DFT results

Ag2 La2 O2 S1 Se1 [P4mm]; r²SCAN; electron mass (in the ab plane): 0.34 m_e; electron mass (along c): 0.42 m_e
Ba1 S2 [Immm]; r2SCAN+rVV10; electron mass (along a): 0.15 m_e; electron mass (along b): 0.82 m_e; electron mass (along c): 27 m_e
Na2 O5 S2 [P21/c]; r²SCAN; electron mass (at 7° from the normal to the bc plane): 1.8 m_e; electron mass (along b): 2.4 m_e; electron mass (at 7° from c): 6.5 m_e
Li4CoTiO6 [C2]; r2SCAN+U; electron mass (along b): 3.3 m_e; electron mass (at 10° from the normal to the bc plane): 6.3 m_e; electron mass (at 10° from c): 10 m_e
Br4 Cl3 S1 Ti3 [P3]; r2SCAN+U+rVV10; electron mass (in the ab plane): 11 m_e
Br6 Na1 Rb1 U1 [P-31c]; r2SCAN+U; electron mass (in the ab plane): 27 m_e
Ba2 Te3 [P-1]; r2SCAN+rVV10; electron mass (at 4° from [11−1]): 0.10 m_e; electron mass (at 11° from [111]): 2.5 m_e; electron mass (at 12° from [1−10]): 5.2 m_e
Br2 N2 Pb1 [C2/m]; r2SCAN+rVV10; electron mass (along b): 0.35 m_e; electron mass (along a): 0.36 m_e; electron mass (normal to the ab plane): 15 m_e
Ba2 O4 V1 [Pnma]; r2SCAN+U; electron mass (along a): 1.7 m_e; electron mass (along c): 12 m_e; electron mass (along b): 14 m_e
Tl2HgMnBr6 [P-1]; r2SCAN+U+rVV10; electron mass (at 9° from [011]): 0.56 m_e; electron mass (at 8° from [110]): 0.66 m_e; electron mass (at 7° from [101]): 1.1 m_e
Ag2 Ba1 C2 O6 [P-3]; r2SCAN+rVV10; electron mass (in the ab plane): 0.58 m_e; electron mass (along c): 0.97 m_e
F8 K2 Mn3 [C2/m]; r2SCAN+U; electron mass (at 4° from the normal to the bc plane): 0.63 m_e; electron mass (across that direction): 0.56 m_e